DFT results

With GGA-PBEsol, we obtain for KRbLi2I4 in Amm2 an average volume per atom of 37.4 A^3/atom. With PET-OMAD-S+D3(BJ) (machine-learned potential), we obtain for Cs₃RbPd₂Te₄ in C2 an enthalpy of formation of -0.78 eV/atom. With r²SCAN, we obtain for BaPBiO₆ in P312 an enthalpy of formation of -1.92 eV/atom. With PET-OMat-S (machine-learned potential), we obtain for Sr₂Pd₂Mn₂SiGe₃ in C2 a G_VRH of 48.38 GPa, a polycrystalline Young's modulus (Hill) of 122.5 GPa, a largest normal-mode wavenumber at the simulation cell's Brillouin-zone center of 350.6 1/cm, a mixing energy relative to SrPdMnGe₂ and SrPdMnSi₂ in the I4̄m2 structure of 0.257 meV atom⁻¹, an isotropic Poisson ratio (VRH) of 0.266 and a longitudinal sound speed in the polycrystalline material of 4.801 km/s. Calculations on cubic BaF₂ in Fm3̄m (started as C2/m) with GGA-PBEsol yield an enthalpy of formation of -3.93 eV/atom. In experiments on it, the formation enthalpy is -286.9 kcal/mol (single crystal, 298 K). Calculations on HgTl₂PbCl₄ in C2/m (-3% biaxial strain in the (100) plane, other dimensions held) with GGA-PBEsol yield a lowest ω_opt(Γ) (< 0 if imaginary) of 21.44 1/cm, a mean clamped-ion dielectric constant of 5.962 and a directionally averaged long-wavelength refractive index of 2.442. Calculations on In₃Al₂GaSb₆ in P31m with sX-LDA yield a computed energy band gap of 0.56 eV. With SevenNet-0 (machine-learned potential), we obtain for Sn5S2Te3 in Cm (+2% biaxial strain in the (001) plane) (remark: without LO-TO splitting) a highest Γ-point phonon frequency of 175 1/cm. Calculations on Cd₃Hg₂Se₂Te₃ in R3m with r²SCAN (remark: without LO-TO splitting) yield a highest Γ-point phonon frequency of 178 1/cm. Calculations on SiSSe in Ima2 (at 6 GPa) with GLLB-SC yield a computed minimum direct energy gap of 3.725 eV. With rev-vdW-DF2, we obtain for Nb₂As in I4/mmm a mean density of states in a window of roughly ±0.2 eV centred on E_F of 0.722 states/eV per atom. Calculations on VTiSiC₃ in P3m1 with r2SCAN+D3(BJ)-ATM yield a mean density of states in a window of roughly ±0.2 eV centred on E_F of 0.396 states/eV per atom.